Computed values

| Compound | Space group | System | Theory | Defect formation enthalpy ΔHf [eV] |
|---|---|---|---|---|
| LuLaPt2Bi2 | R3m | point defect Vac_Bi^0 (10-fold site), relative to the pure elements, supercell of 24 atoms | PET-OMat-S (machine-learned potential) | 2.66 |
| HfSiC2 | P3m1 | point defect Vac_C^0 (next to 1 Hf and 3 Si), relative to the pure elements, supercell of 32 atoms | PBE | 1.77 |
| 1T-platinum ditelluride | - | point defect Vac_Pt^0, 27-atom host supercell, Te-rich regime | PBE | 0.85 |
| PbSiC2 | P-4m2 | point defect Vac_Si^0, relative to the pure elements, supercell of 32 atoms | PBE+D3 | 7.29 |